We ran a hydrogen-like model (on r2SCAN+rVV10's band mass) on the Li_i defect in As2 Ge1 Se4 in R-3m (remark: a hydrogen-like estimate) and found that its defect's donor level, below the conduction-band bottom is 0.00 eV and its defect's deepest level, from the nearer band edge is 0.00 eV. We ran r2SCAN, against HSE06's band edges on the Li_i defect in Al3 Ga1 O6 in R-3 and found that its defect's donor level, below the conduction-band bottom is 0.71 eV and its defect's deepest level, from the nearer band edge is 0.71 eV. When H on Cl's site in La2NHCl2 in Ibam is calculated with r2SCAN, against HSE06's band edges, the defect's donor level, below the conduction-band bottom is 2.14 eV and the defect's deepest level, from the nearer band edge is 1.88 eV. We ran r2SCAN, against HSE06's band edges on the Cr_Ga defect in Ga1 In3 P4 in P-43m and found that its defect's donor level, below the conduction-band bottom is 1.17 eV, its defect's acceptor level, above the valence-band top is 1.00 eV and its defect's deepest level, from the nearer band edge is 0.57 eV. We ran r2SCAN, against HSE06's band edges on the Co_i defect in Cu2 Mg1 S4 Si1 in Pmn2_1 and found that its defect's donor level, below the conduction-band bottom is 1.53 eV, its defect's acceptor level, above the valence-band top is 2.42 eV and its defect's deepest level, from the nearer band edge is 1.53 eV. When the As_O defect in Cu4 Mo5 O17 in P-1 is calculated with r2SCAN, against HSE06's band edges, the defect's donor level, below the conduction-band bottom is 0.70 eV, the defect's acceptor level, above the valence-band top is 1.48 eV and the defect's deepest level, from the nearer band edge is 0.70 eV. When a vanadium-on-yttrium substitution in Al3 N4 Y1 in Cm is calculated with r2SCAN, against HSE06's band edges, the defect's donor level, below the conduction-band bottom is 1.01 eV and the defect's deepest level, from the nearer band edge is 1.69 eV. When interstitial S in Ba3Mo2O9 in R-3c is calculated with r2SCAN, against HSE06's band edges, the defect's donor level, below the conduction-band bottom is 1.63 eV and the defect's acceptor level, above the valence-band top is 3.11 eV. We ran r2SCAN, against HSE06's band edges on O vacancy in Bi3(Se2O5)(SeO3)3F in P21 and found that its defect's donor level, below the conduction-band bottom is 2.86 eV and its defect's deepest level, from the nearer band edge is 2.03 eV. We ran r2SCAN, against HSE06's band edges on V on Al's site in Ga3AlP4 in P-43m and found that its defect's donor level, below the conduction-band bottom is 2.14 eV, its defect's acceptor level, above the valence-band top is 1.85 eV and its defect's deepest level, from the nearer band edge is 0.45 eV. We ran r2SCAN, against HSE06's band edges on Ge on V's site in Ba2V2O7 in P-1 and found that its defect's donor level, below the conduction-band bottom is 4.63 eV, its defect's acceptor level, above the valence-band top is 1.52 eV, its defect's deepest level, from the nearer band edge is 1.52 eV, its peak of the defect's emission is 2.66 eV and its defect's classical barrier to capture is 1.84 eV. We ran a hydrogen-like model (on r2SCAN's band mass) on the Ag_i defect in Cd1 Hg3 Se4 in Pmn2_1 (remark: a hydrogen-like estimate) and found that its defect's donor level, below the conduction-band bottom is 0.00 eV and its defect's deepest level, from the nearer band edge is 0.00 eV.